Calculated properties

Rb2V2BrCl5 in Amm2
functional: MACE-MPA-0 (machine-learned potential)
remark: not the ground state
atomic volume: 27.7 Å³ per atom

Ga$_{3}$P$_{2}$Sb in Cm
functional: mBEEF
remark: doubtful: it includes the strain energy of another functional's geometry
heat of formation: -0.31 eV per atom